When lithium replacing gallium (Li(Ga)) in Ba3Ga2Al3 (P6_3/mmc, #194) (substitution level 1/8) is calculated with r²SCAN, the density of states within about 0.4 eV of the Fermi level is 0.435 states/eV per atom. When BaPt2GeBi (P2_1/m, #11) is calculated with PET-MAD-S 1.6 (machine-learned potential) (remark: without LO-TO splitting), the highest zone-center phonon is 201 cm⁻¹. We ran r²SCAN on a neutral vacancy on the barium sublattice (V(Ba)) (site 3 of 3) in Ba3LaS4 (P2/c, #13) (supercell of 32 atoms) and found that its density of states within about 0.4 eV of the Fermi level is 0.242 states/eV per atom. When the LaAuSn (110) surface (F-43m, #216) (4.9 Å thick film) is calculated with PBEsol, the surface energy is 1.07 J/m². When a neutral vacancy on the arsenic sublattice (V(As)) (site 4 of 4) in In4AlPAs4 (Cm, #8) (supercell of 30 atoms) is calculated with r²SCAN, the mean outward shift of the defect site's first shell of neighbours is -0.203 Å and the largest shift of a host atom is 0.702 Å. We ran HSEsol on the (101) surface of Hf5Te4 (I4/m) (14.1 Å film) and found that its density of states within about 0.2 eV of the Fermi level is 0.458 states/eV per atom. When the Rh2Pt5 (001) surface (C2/m, #12) (18.2 Å thick film) is calculated with r²SCAN, the mean distance to the nearest neighbour is 2.701 Å, the distance between the film's outermost nuclei is 17.13 Å and the shortest distance between two atoms is 2.645 Å. When the Rb2OsO4 (101) surface (I-42m, #121) (5.1 Å thick film) is calculated with HSE06, the calculated band gap is 2.56 eV. When Ti4Sb4Te3Se (C2) is calculated with PBEsol, the density of states within about 0.4 eV of the Fermi level is 0.304 states/eV per atom and the energy of mixing from TiSbTe and TiSbSe in the Immm structure is 11.49 meV/atom. We ran HSE06 on a (100) surface slab of Ta6Nb (thickness ≈ 10 Å, indexed as {210} in the underlying cubic cell, Zr substituted for the outermost Ta) and found that its calculated band gap is 0.00 eV. When Au8Sn (I4/mmm, #139) is calculated with PET-OMAD-S (machine-learned potential), the volume is 17.6 Å³ per atom. When Zr8Cu2GaPd (P422, #89) is calculated with r²SCAN, the formation energy is -0.30 eV per atom. When phosphorus replacing carbon (P(C)) (site 3 of 4) in Hf2Ti3Nb3C4 (P3m1, #156) (substitution level 1/16) is calculated with MS-PBEl, the density of states within about 0.4 eV of the Fermi level is 0.655 states/eV per atom. When the CoCu2Al3 (11-20) surface (P3m1, #156) (4.1 Å thick film) is calculated with r2SCAN+rVV10 (remark: doubtful), the magnetic moment is 0.28 μB per atom. We ran r2SCAN+SOC on a neutral vacancy on the hafnium sublattice (V(Hf)) in HfZr3NbN5 (I4mm, #107) (supercell of 50 atoms) (remark: doubtful: the cells may differ in a second way, such as a distortion that only some of them made, so their differences needn't come from the stated change) and found that its density of states within about 0.4 eV of the Fermi level is 0.317 states/eV per atom. When Al substituting for As in a sheet of SnAsTe3 (1 in 7) is calculated with r²SCAN, the work function is 5.00 eV. We ran r²SCAN on 1T-SiTe2 and found that its density of states within about 0.4 eV of the Fermi level is 0.397 states/eV per atom. When Zn substituting for Al in LaYPd4Al2 (P-6m2) (1 in 8) is calculated with OFR2, the density of states within about 0.4 eV of the Fermi level is 0.544 states/eV per atom. We ran HSE06 on Pt10NiPd (Cm, #8) (remark: doubtful) and found that its calculated band gap is 0.00 eV. We ran PET-OMat-S (machine-learned potential) on GdTi7C8 (P4/mmm, #123) (widely separated impurity pair) and found that its interaction energy of the pair (negative for attraction) is 0.095 eV. We ran PBEsol on the SrAg4 (100) surface (I4/mmm, #139) (6.4 Å thick film) and found that its work function is 3.58 eV. We ran HSE06 on PtGaSi (P4/nmm, #129) and found that its density of states within about 0.2 eV of the Fermi level is 0.324 states/eV per atom. When bismuth replacing tin (Bi(Sn)) (site 1 of 4) in ordered Sn0.25Si0.25Ge0.5 (P3m1, #156) (substitution level 1/12) is calculated with r²SCAN, the substitution energy is 1.14 eV. When Hf2Mo2C3 (C2/m, #12) is calculated with PET-MAD-S 1.6 (machine-learned potential), the volume is 12.7 Å³ per atom.